First-principles data

Y7ZrW4N16(10-14) (space group R-3m) was studied in r2SCAN, where its E_vac − E_F equals 4.4 eV.
Y2HfGeTe6 (space group C2/m) was studied in HSE06, where its theoretical E_gap equals 1.2 eV.
Within r2SCAN+DMFT at 600 K with J = 1.1 eV, no U on the anions and a fixed double counting, paramagnetic, from the conductivity under 0.5 eV, Mn2NH (space group R-3m) (j: 1.1, double counting: fixed, bands: r2scan, kelvin: 600, wavelength: 5000) is found to have a DMFT plasma energy from the partial conductivity sum rule with a cutoff of 0.5 eV of 2.93 eV.
Within r2SCAN, Mo3C2 (space group C2/m) is found to have an electrical resistivity due to phonon scattering at 300 K in the direction of highest conductivity, calculated with r²SCAN of 81.11 uOhm cm, a r2SCAN electrical resistivity anisotropy ratio (max/min) of 1.62, a Ziman resistivity ρ_e-ph at T = 77 K (r²SCAN) of 14.37 uOhm cm, a r2SCAN relative temperature coefficient of the electron-phonon resistivity, d(ln ρ)/dT, at 300 K of 0.381 % per K, a Drude momentum relaxation time at T = 300 K calculated with r²SCAN of 3.5 fs and a plasma energy ħω_p (r2SCAN) of 3.80 eV.
Within r2SCAN, ZrNb9(120) (space group P4/m) is found to have a surface energy γ of 2.3 J m⁻².
Within r2SCAN+rVV10, LiCd5As3Se (space group Ibca) is found to have a bulk elastic modulus of 46 GPa.
Within r2SCAN, Ni2Al3Si (space group P-4m2) is found to have a width of the spectral range with hyperbolic behavior of 0.00 eV, a metric chroma (C*) of 26, a L* of 67, an a* of 26, a b* component in CIE L*a*b* color space of 0.0 and a smallest eigenvalue of the plasma frequency tensor of 6.22 eV.
Within r2SCAN, with independent particles, KMo3S3 (space group P6_3/m) is found to have a film extinction coefficient at 193 nm of 2.00 and a refractive index n of the film at 193 nm of 1.71.
Bi2Ge3Se6 (space group Cm) was studied in HSE06, where its theoretical E_gap equals 0.8 eV.
Mn2FeCo3AlSi (space group Pmm2) was studied in r2SCAN, where its E_f equals -0.3 eV atom⁻¹.
Within r2SCAN, Al2GeSiAs2 (space group P3m1) is found to have a mean atomic volume of 22 Å³ per atom.
Ba7HfZr6O21 (space group R-3) was studied in r2SCAN, where its net spin moment equals 0.0 μ_B/atom.
Within r2SCAN, YZr2B6 (space group P6/mmm) is found to have a modulus of rigidity (G) of 212 GPa and a modulus of elasticity of 479 GPa.
Within r2SCAN, CaCu4N2 (space group P4_2/mnm) is found to have a mass density of 6.51 g/cm^3, an energy above the lowest-energy combination of other phases of 395 meV atom⁻¹, a cohesive energy per atom of 3.78 eV atom⁻¹ and an electronic DOS g(E_F) of 0.38 per eV per atom.
LiTiMoO4 (space group P4_122) was studied in r2SCAN+U with independent particles and r2SCAN+U's gap, at 589 nm, where its double refraction at 589 nm (if that is longer than the direct-gap wavelength) equals 0.010 and its index of refraction at λ = 589 nm (if hν is below the direct bandgap) equals 2.52.
TaW2Si6(100) (space group C222) was studied in r2SCAN, where its E_vac − E_F equals 4.4 eV.